Compound & Space group & System & Functional & Result \\
\hline
chalcopyrite CdSiSb$_{2}$ & - & carbon substitutional on antimony & HSE06 & charge-state transition level (−/0) referenced to the VBM 0.01 eV; charge-state transition level (−/0) under the CBM 0.93 eV \\
RbSbBrF$_{3}$ & #2 & self-localized hole & r2SCAN & trapping energy 0.82 eV; level energy relative to the VBM (E − E$_{VBM}$) 2.08 eV; lattice distortion energy 1.26 eV; activation energy for hopping 0.34 eV \\